Calculated properties

Compound	Case	Theory	Remark	Initial-state chemical shift of the O 1s binding energy from its mean in the defect-free film [eV]	Initial-state chemical shift of the O 1s XPS binding energy from the same atom's defect-free value [eV]
amorphous InGaZnO4 of low density (4.75 g/cm³)	O atom (bonded to 3 In; 3.72 Å from the defect) at interstitial H (charge -1; as a hydroxyl; nearest metals Ga at 2.4 Å, Zn at 2.5 Å, In at 2.5 Å, Zn at 3.0 Å and In at 3.0 Å)	r2SCAN meta-GGA	not checked against measurements; a learned potential made the glass; it may ionize in a larger cell; metals trap two of the electrons, and in HSE06 such forms are almost never as stable as charge +1; without the cell's charged background, about 0.2 eV higher per unit of positive charge; with the core hole its sign may differ	-0.47	-0.16